DFT results

1. an N dangling bond (backed by two Si) with added H near the interface of SiO2 on Si3N4, 6.6 Å into the amorphous Si3N4 from interface 2: r²SCAN (remark: one site in one model; shallow levels aren't counted; a lower structure may be missing) stable defect charge from VBM to CBM of amorphous Si3N4 0.00 e